DFT results

Within PBEsol+D3, NaLiAl$_{2}$Se$_{4}$(110) surface (C222$_{1}$) (13.2 Å film) is found to have an electron affinity (EA) of 2.8 eV.
Substitutional Sn on the Ga site (Sn$_\text{Ga}$) (site 1 of 3) in GaAlAs$_{2}$ (P1) (1 in 6) was studied in WC, where its calculated max. energy gap near E$_{F}$ equals 0.679 eV and its calculated energy separation between the highest filled and lowest empty states equals 0.000 eV.
Within PBE, Ga$_{2}$PSb(11-20) surface (P3m1) (4.1 Å film) is found to have a valence band maximum below the vacuum level of 5.2 eV.
Within BLYP, the (001) surface of rock-salt HfN (Fm-3m) (9.0 Å film) (remark: doubtful: it includes the strain energy of another functional's geometry) is found to have an E$_{surf}$ of 1.2 J m-2.
Within SevenNet-0 (machine-learned potential), Nb3Zr2N5 (C2/m) is found to have an incompressibility of 276 GPa.
Within PBE+D3, NaBiS$_{2}$(11-20) surface (R-3m) (8.0 Å film) is found to have a valence band maximum below the vacuum level of 4.6 eV.
Within PBE, Cd4TeS3 (P-43m) is found to have a calculated max. energy gap near E$_{F}$ of 0.705 eV and a calculated energy separation between the highest filled and lowest empty states of 0.705 eV.
Within r²SCANh, BaSrCa$_{2}$Ti$_{4}$O$_{12}$ (I4/mmm) is found to have a calculated bandgap of 3.0 eV.